V_O near the SiO2/Si3N4 interface, 0.4 Å from interface 2 in a-Si3N4, coordinated by 2 Si / HISS (remark: one site in one model; the same calculation in HSE06 missed its lab check) / thermodynamic charge-state transition energy (+2/0) measured from the valence band top of amorphous Si3N4: 1.11 eV